Q: What does r2SCAN give for monoclinic SnSi3Ge3C in Cm?
A: The avg. NN distance (Si) is 2.271 Å and the avg. NN distance (Ge) is 2.133 Å.